Q: What does DFT (PBEsol) give for TiV2NbO8 (titanium vanadium niobium oxide) [Cmm2, no. 35]?
A: The D(E) averaged from about 0.4 eV below to about 0.4 eV above E_F is 0.381 states/eV per atom, the spin polarisation of the electronic states near the Fermi level is 82.76 % and the largest single-site spin moment (m_max) is 1.166 μB.

Q: What does HISS give for the neutral Si vacancy (V(Si)) in Ti2WSi2 (titanium tungsten silicide) [P4/mbm, no. 127] (supercell of 30 atoms)?
A: The D(E) averaged from about 0.4 eV below to about 0.4 eV above E_F is 0.331 states/eV per atom.

Q: What does DFT-LDA give for the neutral O vacancy (V(O)) (site 3 of 5) in Fe9O10 (iron oxide) [P-1, no. 2] (supercell of 38 atoms) (remark: not the ground state)?
A: The D(E) averaged from about 0.4 eV below to about 0.4 eV above E_F is 0.782 states/eV per atom, the spin polarisation of the electronic states near the Fermi level is -47.97 %, the cell spin magnetic moment is 71.56 μB and the largest single-site spin moment (m_max) is 3.671 μB.

Task: estimate the HSE06 hybrid DFT result for the (110) surface of ZrTiPdIn [P4mm] (8.5 Å film) (remark: doubtful: it includes the strain energy of another functional's geometry).
Answer: surface formation energy 1.40 J/m²

Task: estimate the r2SCAN+D3(BJ)-ATM result for Al on the Hg site (Al(Hg)) in Rb6HgS4 (rubidium mercury sulfide) [P6_3mc, no. 186] (1 in every 4 substituted) (remark: doubtful: the moment doesn't fit the electron count, so bands are partly filled on this k-mesh).
Answer: calculated widest gap in the density of states around E_F 1.804 eV and calculated energy gap between occupied and unoccupied states 0.000 eV

Q: What does DFT-LDA give for Sb substituting for Sn (site 1 of 3) in TiFe6Sn6 [P6/mmm] (1 in 18) (remark: not the ground state)?
A: The D(E) averaged from about 0.4 eV below to about 0.4 eV above E_F is 0.987 states/eV per atom, the spin polarisation of the electronic states near the Fermi level is -29.89 %, the cell spin magnetic moment is 38.97 μB and the largest single-site spin moment (m_max) is 2.092 μB.

Task: estimate the DFT (PBEsol) result for the (100) surface of V3PtN (vanadium platinum nitride) [C2/m, no. 12] (film 13.2 angstroms in thickness).
Answer: D(E) averaged from about 0.2 eV below to about 0.2 eV above E_F 0.888 states/eV per atom

Q: What does r2SCAN meta-GGA give for Ge on the Ga site (Ge(Ga)) in Fe6Ga2B (iron gallium boride) [P31m, no. 157] (1 in every 6 substituted)?
A: The unit-cell parameter a is 6.404 angstrom, the cell parameter along the c axis is 2.929 angstrom, the mean distance between the dopant and its 9 nearest neighbours is 2.496 angstrom and the volume change per atom is -0.387 %.

Task: estimate the r2SCAN meta-GGA result for TaVCuPtPd12 [Immm, no. 71].
Answer: volume per atom 14.7 Å³/atom

Q: What does r2SCAN meta-GGA give for intermetallic CaLa3Pt2 [Pmc2_1, no. 26]?
A: The enthalpy of formation is -0.88 eV per atom.

Q: What does rVV10 give for HfZr2TiTe8 (hafnium zirconium titanium telluride) [P2/m, no. 10]?
A: The enthalpy of formation is -0.77 eV per atom.

Q: What does HSE06 hybrid DFT give for the (100) surface of Lu2Ni2In [P4/mbm] (7.2 Å film)?
A: The electron work function is 3.25 eV.